formula	system	theory	remark	result
monoclinic (P21/c) HfO2 with La on 12.5% of cation sites and F on 6.25% of anion sites	zero external stress, random alloy modelled by one Hf28La4O60F4 SQS	PBEsol	not checked against measurements	calculated VBM–CBM gap (counting any defect levels) 4.22 eV
5-layer stack of WSe2 in AbA BcB CaC AcA BaB stacking	anion positions in capital letters, lowest atomic plane first	HSE06 on r²SCAN+rVV10 geometries	not checked against measurements	calculated VBM–CBM gap 1.63 eV
monoclinic ZrO2, space group P21/c, doped with gadolinium (6.25% of cation sites) and containing 1.56% compensating oxygen vacancies	-1% biaxial strain relative to the polar phase's (001) plane, lowest-energy orientation for this phase, one Zr30Gd2O63 SQS cell	r²SCAN	not checked against measurements; 4f levels left out	calculated VBM–CBM gap (counting any defect levels) 4.19 eV
monoclinic (P21/c) HfO2	clamped to the polar phase's (011) plane at 0% biaxial strain, in its own lowest orientation	HSE06 on r²SCAN+rVV10 geometries	not checked against measurements	calculated VBM–CBM gap 6.00 eV
(Sc, F)-codoped ZrO2 in the antipolar Pbca structure (3.12% cation and 1.56% anion substitution, respectively)	zero external stress, random alloy modelled by one Zr31ScO63F SQS	r²SCAN	not checked against measurements	calculated VBM–CBM gap (counting any defect levels) 4.33 eV
B-doped wurtzite GaN with B on 8.33% of cation sites	zero stress, single Ga44B4N48 SQS, homogeneous polarization switching via the nonpolar h-BN-like phase	HSE06 on r²SCAN+rVV10 geometries	-	calculated VBM–CBM gap (at the transition state) 3.19 eV
tetragonal (P42/nmc) ZrO2 with Ti on 6.25% of the cation sites	clamped to the polar phase's (111) plane at -2% biaxial strain, in its own lowest orientation, one quasi-random Zr30Ti2O64 cell	HSE06 on r²SCAN+rVV10 geometries	not checked against measurements	calculated VBM–CBM gap (counting any defect levels) 5.12 eV
brookite SnO2	stress-free, space group Pbca	HSE06 on r²SCAN+rVV10 geometries	not checked against measurements; the brookite cell's phonons weren't tested	calculated VBM–CBM gap 3.15 eV
zincblende AlN with 4.17% of the cations replaced by Ca and 4.17% of the anions by O	zero external stress, random alloy modelled by one Al46Ca2N46O2 SQS	r²SCAN+rVV10	the same calculation in HSE06 missed its lab check	calculated VBM–CBM gap (counting any defect levels) 3.28 eV
Pca2₁ HfO2 with 6.25% Gd on cation sites, compensated by vacancies on 1.56% of O sites	(001) thin film under +3% biaxial strain, one quasirandom Hf30Gd2O63 supercell	HSE06 on r²SCAN+rVV10 geometries	not checked against measurements; 4f levels left out	calculated VBM–CBM gap (counting any defect levels) 4.96 eV
wurtzite-type GaN with magnesium substituted on 25% and silicon on 25% of the cation sites	zero external stress, random alloy modelled by one Ga24Mg12Si12N48 SQS	HSE06 on r²SCAN+rVV10 geometries	this method missed its lab check	calculated VBM–CBM gap (counting any defect levels) 3.24 eV
Ti-doped m-Hf0.5Zr0.5O2 (P21/c), 6.25 cat% Ti	+2% biaxial strain relative to the polar phase's (111) plane, lowest-energy orientation for this phase, one Hf15Zr15Ti2O64 SQS cell	r²SCAN+rVV10	not checked against measurements	calculated VBM–CBM gap (counting any defect levels) 3.59 eV